{"compound": "a-InGaZnO4 (low density, 5.53 g/cc)", "system": "In atom (neighbours O at 2.06, 2.08, 2.12, 2.21, 2.34 and 2.44 Å; nearest metal Ga at 3.06 Å; 2.89 Å from the defect) at interstitial H (charge 0; as H on metal; nearest metals Zn at 1.8 Å, In at 2.4 Å, Zn at 2.5 Å, In at 2.9 Å and Ga at 3.2 Å)", "method": "HSE06 on r2SCAN geometries", "remark": "a learned potential made the glass; this method's Ga and In couplings were 30 to 70% too small in two measured radicals; the isotropic part lacks core polarization; this form is never the stable one in HSE06", "¹¹⁵In hyperfine tensor average (Axx + Ayy + Azz)/3 [MHz]": -25.2, "smallest-magnitude principal value of the ¹¹⁵In hyperfine tensor [MHz]": -24.5, "¹¹⁵In A-tensor principal value (middle by absolute value) [MHz]": -24.8, "A_max(¹¹⁵In) (hyperfine principal value of largest magnitude) [MHz]": -26.3}